First-principles data

Calculations on cobalt distannide (#140) with r2SCAN meta-GGA yield a volume-specific absorption cross-section σ_abs/V of a small sphere in H₂O (400–700 nm) of 8.7 μm²/μm³ and a volume-specific absorption cross-section σ_abs/V of a small sphere in H₂O (700–1350 nm) of 3.8 μm²/μm³.

With r2SCAN meta-GGA, we obtain for Ca3 La1 Pd2 (#26) a volume-specific absorption cross-section σ_abs/V of a small sphere in H₂O (400–700 nm) of 32 μm²/μm³ and a volume-specific absorption cross-section σ_abs/V of a small sphere in H₂O (700–1350 nm) of 5.9 μm²/μm³.

With r2SCAN meta-GGA, we obtain for TaNb3Ga2 (Cmmm) a volume-specific absorption cross-section σ_abs/V of a small sphere in H₂O (400–700 nm) of 11 μm²/μm³ and a volume-specific absorption cross-section σ_abs/V of a small sphere in H₂O (700–1350 nm) of 4.2 μm²/μm³.

Calculations on Ti2WIn (P4/mmm) with r2SCAN meta-GGA yield a volume-specific absorption cross-section σ_abs/V of a small sphere in H₂O (400–700 nm) of 10 μm²/μm³ and a volume-specific absorption cross-section σ_abs/V of a small sphere in H₂O (700–1350 nm) of 3.9 μm²/μm³.

Calculations on NiAs-type CoSb (P63/mmc) with r2SCAN meta-GGA yield a volume-specific absorption cross-section σ_abs/V of a small sphere in H₂O (400–700 nm) of 16 μm²/μm³ and a volume-specific absorption cross-section σ_abs/V of a small sphere in H₂O (700–1350 nm) of 5.6 μm²/μm³.

With r2SCAN meta-GGA, we obtain for Ge5 Ir3 Pr2 (#72) a volume-specific absorption cross-section σ_abs/V of a small sphere in H₂O (400–700 nm) of 12 μm²/μm³ and a volume-specific absorption cross-section σ_abs/V of a small sphere in H₂O (700–1350 nm) of 6.5 μm²/μm³.

Calculations on Ir1 Sc1 Zn1 (#189) with r2SCAN meta-GGA yield a volume-specific absorption cross-section σ_abs/V of a small sphere in H₂O (400–700 nm) of 14 μm²/μm³ and a volume-specific absorption cross-section σ_abs/V of a small sphere in H₂O (700–1350 nm) of 4.3 μm²/μm³.

With r2SCAN meta-GGA, we obtain for B4 Ba1 Rh4 (#86) a volume-specific absorption cross-section σ_abs/V of a small sphere in H₂O (400–700 nm) of 14 μm²/μm³ and a volume-specific absorption cross-section σ_abs/V of a small sphere in H₂O (700–1350 nm) of 5.0 μm²/μm³.

Calculations on Au5 Mg4 Sb1 (#123) with r2SCAN meta-GGA yield a volume-specific absorption cross-section σ_abs/V of a small sphere in H₂O (400–700 nm) of 11 μm²/μm³ and a volume-specific absorption cross-section σ_abs/V of a small sphere in H₂O (700–1350 nm) of 1.9 μm²/μm³.

Calculations on Cu1 Hf2 Sb3 (#115) with r2SCAN meta-GGA yield a volume-specific absorption cross-section σ_abs/V of a small sphere in H₂O (400–700 nm) of 14 μm²/μm³ and a volume-specific absorption cross-section σ_abs/V of a small sphere in H₂O (700–1350 nm) of 5.8 μm²/μm³.

With r2SCAN meta-GGA, we obtain for Ca1 Ge1 Si1 (#166) a volume-specific absorption cross-section σ_abs/V of a small sphere in H₂O (400–700 nm) of 7.2 μm²/μm³ and a volume-specific absorption cross-section σ_abs/V of a small sphere in H₂O (700–1350 nm) of 1.5 μm²/μm³.

Calculations on Hf1 La2 P4 Sc1 (#10) with r2SCAN meta-GGA yield a volume-specific absorption cross-section σ_abs/V of a small sphere in H₂O (400–700 nm) of 11 μm²/μm³ and a volume-specific absorption cross-section σ_abs/V of a small sphere in H₂O (700–1350 nm) of 6.7 μm²/μm³.

Calculations on Al2 Mg1 (#227) with r2SCAN meta-GGA yield a volume-specific absorption cross-section σ_abs/V of a small sphere in H₂O (400–700 nm) of 4.6 μm²/μm³ and a volume-specific absorption cross-section σ_abs/V of a small sphere in H₂O (700–1350 nm) of 1.6 μm²/μm³.

Calculations on Ba1 Cu1 Ge3 Sr1 (#69) with r2SCAN meta-GGA yield a volume-specific absorption cross-section σ_abs/V of a small sphere in H₂O (400–700 nm) of 12 μm²/μm³ and a volume-specific absorption cross-section σ_abs/V of a small sphere in H₂O (700–1350 nm) of 5.1 μm²/μm³.

With r2SCAN meta-GGA, we obtain for B1 Fe2 Ga2 Y1 (#123) a volume-specific absorption cross-section σ_abs/V of a small sphere in H₂O (400–700 nm) of 15 μm²/μm³ and a volume-specific absorption cross-section σ_abs/V of a small sphere in H₂O (700–1350 nm) of 7.0 μm²/μm³.

With r2SCAN meta-GGA, we obtain for Co3 Ga2 Ge2 (#71) a volume-specific absorption cross-section σ_abs/V of a small sphere in H₂O (400–700 nm) of 16 μm²/μm³ and a volume-specific absorption cross-section σ_abs/V of a small sphere in H₂O (700–1350 nm) of 7.3 μm²/μm³.

With r2SCAN meta-GGA, we obtain for Au2 Ba1 Zn6 (#123) a volume-specific absorption cross-section σ_abs/V of a small sphere in H₂O (400–700 nm) of 10 μm²/μm³ and a volume-specific absorption cross-section σ_abs/V of a small sphere in H₂O (700–1350 nm) of 3.2 μm²/μm³.

With r2SCAN meta-GGA, we obtain for B6 Nb1 Ta2 (#191) a volume-specific absorption cross-section σ_abs/V of a small sphere in H₂O (400–700 nm) of 18 μm²/μm³ and a volume-specific absorption cross-section σ_abs/V of a small sphere in H₂O (700–1350 nm) of 2.5 μm²/μm³.

With r2SCAN meta-GGA, we obtain for In2 Pd1 Si1 Sr1 (#107) a volume-specific absorption cross-section σ_abs/V of a small sphere in H₂O (400–700 nm) of 13 μm²/μm³ and a volume-specific absorption cross-section σ_abs/V of a small sphere in H₂O (700–1350 nm) of 7.5 μm²/μm³.

With r2SCAN meta-GGA, we obtain for Y2Pd3AgAl4 (P-4m2) a volume-specific absorption cross-section σ_abs/V of a small sphere in H₂O (400–700 nm) of 34 μm²/μm³ and a volume-specific absorption cross-section σ_abs/V of a small sphere in H₂O (700–1350 nm) of 4.1 μm²/μm³.

Calculations on Ca2Ni4GeSb3 (P-4m2) with r2SCAN meta-GGA yield a volume-specific absorption cross-section σ_abs/V of a small sphere in H₂O (400–700 nm) of 25 μm²/μm³ and a volume-specific absorption cross-section σ_abs/V of a small sphere in H₂O (700–1350 nm) of 7.3 μm²/μm³.

Calculations on Li2NiPdH6 (Fm-3m) with r2SCAN meta-GGA yield a volume-specific absorption cross-section σ_abs/V of a small sphere in H₂O (400–700 nm) of 27 μm²/μm³ and a volume-specific absorption cross-section σ_abs/V of a small sphere in H₂O (700–1350 nm) of 8.8 μm²/μm³.

Calculations on Au1 Co2 Ge4 (#166) with r2SCAN meta-GGA yield a volume-specific absorption cross-section σ_abs/V of a small sphere in H₂O (400–700 nm) of 14 μm²/μm³ and a volume-specific absorption cross-section σ_abs/V of a small sphere in H₂O (700–1350 nm) of 5.5 μm²/μm³.

Calculations on CsCl-type PdIn with r2SCAN meta-GGA yield a volume-specific absorption cross-section σ_abs/V of a small sphere in H₂O (400–700 nm) of 29 μm²/μm³ and a volume-specific absorption cross-section σ_abs/V of a small sphere in H₂O (700–1350 nm) of 3.7 μm²/μm³.

Calculations on Au1 Ru1 Y2 (#123) with r2SCAN meta-GGA yield a volume-specific absorption cross-section σ_abs/V of a small sphere in H₂O (400–700 nm) of 20 μm²/μm³ and a volume-specific absorption cross-section σ_abs/V of a small sphere in H₂O (700–1350 nm) of 6.8 μm²/μm³.

With r2SCAN meta-GGA, we obtain for CaPdPt2B (P4/mmm) a volume-specific absorption cross-section σ_abs/V of a small sphere in H₂O (400–700 nm) of 19 μm²/μm³ and a volume-specific absorption cross-section σ_abs/V of a small sphere in H₂O (700–1350 nm) of 6.9 μm²/μm³.

Calculations on Ru4 Sc1 Ti3 (#47) with r2SCAN meta-GGA yield a volume-specific absorption cross-section σ_abs/V of a small sphere in H₂O (400–700 nm) of 7.5 μm²/μm³ and a volume-specific absorption cross-section σ_abs/V of a small sphere in H₂O (700–1350 nm) of 3.5 μm²/μm³.

With r2SCAN meta-GGA, we obtain for TiGa2Al (I4/mmm) a volume-specific absorption cross-section σ_abs/V of a small sphere in H₂O (400–700 nm) of 8.0 μm²/μm³ and a volume-specific absorption cross-section σ_abs/V of a small sphere in H₂O (700–1350 nm) of 4.6 μm²/μm³.

Calculations on Pd1 Pt1 V2 (#65) with r2SCAN meta-GGA yield a volume-specific absorption cross-section σ_abs/V of a small sphere in H₂O (400–700 nm) of 10 μm²/μm³ and a volume-specific absorption cross-section σ_abs/V of a small sphere in H₂O (700–1350 nm) of 4.3 μm²/μm³.

Calculations on Y6Bi2TeSe3 (C2/m) with r2SCAN+rVV10 yield a volume-specific absorption cross-section σ_abs/V of a small sphere in H₂O (400–700 nm) of 17 μm²/μm³ and a volume-specific absorption cross-section σ_abs/V of a small sphere in H₂O (700–1350 nm) of 13 μm²/μm³.

Calculations on Au1 Y2 Zn2 (#12) with r2SCAN meta-GGA yield a volume-specific absorption cross-section σ_abs/V of a small sphere in H₂O (400–700 nm) of 29 μm²/μm³ and a volume-specific absorption cross-section σ_abs/V of a small sphere in H₂O (700–1350 nm) of 5.0 μm²/μm³.

Calculations on La3 Pt4 Si4 (#71) with r2SCAN meta-GGA yield a volume-specific absorption cross-section σ_abs/V of a small sphere in H₂O (400–700 nm) of 20 μm²/μm³ and a volume-specific absorption cross-section σ_abs/V of a small sphere in H₂O (700–1350 nm) of 8.5 μm²/μm³.